First-principles data

Q: What does r²SCAN+rVV10 give for (010)-oriented NiSi (Pnma axes, b shortest) with 10.6 chlorine atoms per square nanometer adsorbed on its previously bare surface (surface area of 1.13 nm² per cell) (remark: a rebuilt layer, which a real surface needn't reach; from a provisional projection; the starting surface has a lower form)?
A: The mean ICOHP of the intact back bonds to Ni, Si before the modification (surface Si bonded to 1 Cl of the added atoms) is -2.22 eV and the mean ICOHP of the intact back bonds to Ni, Si after the modification (surface Si bonded to 1 Cl of the added atoms) is -2.31 eV.